At the r2SCAN level, Sc replacing Ta in HfSi6TaV (#3) (1 in 4) shows a N(E) within ~0.4 eV of E_F of 0.297 states/eV per atom. At the r2SCAN level, Pb replacing Ca in CaInNSr (#63) (1 in 8) shows a N(E) within ~0.4 eV of E_F of 0.297 states/eV per atom. According to HSE06, MnNi2 (#141) has a N(E) within ~0.4 eV of E_F of 0.356 states/eV per atom, a spin polarization near the Fermi level of -50.28 % and a maximum spin magnetic moment on a single atom of 3.849 Bohr magnetons. At the rev-vdW-DF2 level, Co4NbRh (#216) shows a N(E) within ~0.4 eV of E_F of 1.393 states/eV per atom, a spin polarization near the Fermi level of -49.81 % and a maximum spin magnetic moment on a single atom of 1.300 Bohr magnetons. According to PBEsol, Ga replacing Sn (site 4 of 6) in Au2NiPd6Sn6 (#156) (1 in 18) has a N(E) within ~0.4 eV of E_F of 0.407 states/eV per atom. According to LDA, a neutral Mo antisite on the W site in Mo7W (#123) (32-atom cell) has a N(E) within ~0.4 eV of E_F of 0.683 states/eV per atom. At the PBEsol level, Nb replacing Ta in B4Ta2Ti (#71) (1 in 10) shows a N(E) within ~0.4 eV of E_F of 0.191 states/eV per atom. According to optB88-vdW, a neutral S-on-Nb antisite in Nb2Pt3S8Se2 (P-3m1) (45-atom cell) (remark: doubtful: the cells may differ in a second way, such as a distortion that only some of them made, so their differences needn't come from the stated change) has a N(E) within ~0.4 eV of E_F of 0.269 states/eV per atom. According to PBEsol, In replacing Cd in Ag3Cd3Mg2 (#187) (1 in 9) has a N(E) within ~0.4 eV of E_F of 0.276 states/eV per atom. According to r2SCAN, P replacing C (site 1 of 3) in CHfNZr (#156) (16.7% P) has a N(E) within ~0.4 eV of E_F of 0.241 states/eV per atom. At the PBEsol level, Au replacing W in tungsten diarsenide (WAs2) (#12) (1 in 12) shows a N(E) within ~0.4 eV of E_F of 0.429 states/eV per atom. At the r2SCAN+SOC level, GaRu3Ti2 (#164) shows a N(E) within ~0.4 eV of E_F of 0.546 states/eV per atom.